Computed values

As1 Br2 Pb2 Rb1 [#187] by PET-OMat-S (machine-learned potential) => bulk modulus K 25 GPa
B1 In1 P1 Sb1 [#160] by PET-OMAD-S (machine-learned potential) => bulk modulus K 74 GPa
Mg2InVO6 [Cc] by PET-OMAD-S (machine-learned potential) => bulk modulus K 101 GPa
NiCd3 [Pm-3m] by DFT (PBE) => bulk modulus K 98 GPa
Ir2NiAgAl4 [Cmmm] by SevenNet-0 (machine-learned potential) => bulk modulus K 157 GPa
ordered Nb<sub>0.5</sub>Ta<sub>0.5</sub>N [#187] by MACE-MPA-0 (machine-learned potential) => bulk modulus K 404 GPa
GaB3As4 [Pmm2] by SevenNet-0 (machine-learned potential) => bulk modulus K 100 GPa
In2AlNAs2 [Cm] by PET-OMAD-S (machine-learned potential) => bulk modulus K 76 GPa
SrTiZn6Ge3 [P-6] by PET-MAD-S 1.6 (machine-learned potential) => bulk modulus K 78 GPa
Ba1 Mg1 Si1 [#129] by DFT (PBEsol) => bulk modulus K 37 GPa
S4 Sn1 V1 [#65] by PET-OMat-S (machine-learned potential) => bulk modulus K 77 GPa
F3 P3 Y4 [#10] by DFT (PBE) => bulk modulus K 71 GPa
Fe1 Mn1 Ni6 [#225] by PET-OMat-S (machine-learned potential) => bulk modulus K 185 GPa
In6 N5 P1 [#157] by PET-OMAD-S (machine-learned potential) => bulk modulus K 115 GPa
rock-salt vanadium nitride [#225] by SevenNet-l3i5 (machine-learned potential) => bulk modulus K 326 GPa; vs experimental value: VN (B1, Fm-3m): bulk modulus 268 GPa (film on MgO substrate, may not reflect bulk value)
As1 N3 Sc4 [#8] by PET-MAD-S 1.6 (machine-learned potential) => bulk modulus K 81 GPa